Calculations on a GdNbO4(010) [C2/c]/Sb2Te3(0001) [R-3m] stack with r²SCAN+rVV10 with HSE06 band edges (remark: 4f levels left out) yield an Ev(film) - Ev(substrate) of -3.30 eV and an Ec(film) - Ec(substrate) of 1.68 eV.

Calculations on a CaGa2As2(11-20) [R-3m]/CsS(011) [Immm] stack, coincidence cell 2 with r²SCAN+rVV10 with HSE06 band edges yield an Ev(film) - Ev(substrate) of 2.38 eV and an Ec(film) - Ec(substrate) of 0.0815 eV.

Calculations on an AlWO4(20-1) [C2/m]/AlInAs2(100) [P-4m2] [zincblende (110)] stack with r²SCAN+rVV10 with HSE06 band edges yield an Ev(film) - Ev(substrate) of -1.38 eV and an Ec(film) - Ec(substrate) of -0.451 eV.

With r²SCAN+rVV10 with HSE06 band edges, we obtain for a SrO(100) [Fm-3m]/Sr2Sn(100) [Pnma] stack an Ev(film) - Ev(substrate) of -3.68 eV and an Ec(film) - Ec(substrate) of 0.564 eV.